{"formula": "NaCaSb", "sg": "F-43m, #216", "xc": "PET-MAD, harmonic (on a structure that the potential relaxed and DFT didn't)", "minimum optical mode frequency at Γ from a machine-learning force field (MLFF, imaginary modes negative) [1/cm]": 157, "highest Γ-point phonon frequency without LO-TO splitting (machine-learning potential) [1/cm]": 175, "lowest vibrational wavenumber among modes that double the unit cell (machine-learned force field, negative when imaginary) [1/cm]": 60, "MLIP minimum phonon frequency ω_min (negative if imaginary, otherwise 0) [1/cm]": 0, "highest phonon frequency from a machine-learned interatomic potential [1/cm]": 222, "⟨ωph⟩ (ML potential) [1/cm]": 136}
{"formula": "Ba2LaCu2CdO7", "sg": "Pmmm, #47", "xc": "PET-OMat, harmonic (on a structure that the potential relaxed and DFT didn't)", "minimum optical mode frequency at Γ from a machine-learning force field (MLFF, imaginary modes negative) [1/cm]": -81, "highest Γ-point phonon frequency without LO-TO splitting (machine-learning potential) [1/cm]": 636, "lowest vibrational wavenumber among modes that double the unit cell (machine-learned force field, negative when imaginary) [1/cm]": -119, "MLIP minimum phonon frequency ω_min (negative if imaginary, otherwise 0) [1/cm]": -119, "highest phonon frequency from a machine-learned interatomic potential [1/cm]": 643}
{"formula": "BaSb2O4", "sg": "C2221, #20", "xc": "a learned potential, harmonic, on a structure that the potential relaxed and DFT didn't", "minimum optical mode frequency at Γ from a machine-learning force field (MLFF, imaginary modes negative) [1/cm]": 30, "highest Γ-point phonon frequency without LO-TO splitting (machine-learning potential) [1/cm]": 658, "lowest vibrational wavenumber among modes that double the unit cell (machine-learned force field, negative when imaginary) [1/cm]": 17, "MLIP minimum phonon frequency ω_min (negative if imaginary, otherwise 0) [1/cm]": 0, "highest phonon frequency from a machine-learned interatomic potential [1/cm]": 679, "⟨ωph⟩ (ML potential) [1/cm]": 286}
{"formula": "As2PoTe2", "sg": "C2/m, #12", "xc": "PET-MAD, harmonic (on a structure that the potential relaxed and DFT didn't)", "minimum optical mode frequency at Γ from a machine-learning force field (MLFF, imaginary modes negative) [1/cm]": 28, "highest Γ-point phonon frequency without LO-TO splitting (machine-learning potential) [1/cm]": 196, "lowest vibrational wavenumber among modes that double the unit cell (machine-learned force field, negative when imaginary) [1/cm]": 17, "MLIP minimum phonon frequency ω_min (negative if imaginary, otherwise 0) [1/cm]": 0, "highest phonon frequency from a machine-learned interatomic potential [1/cm]": 201, "⟨ωph⟩ (ML potential) [1/cm]": 100}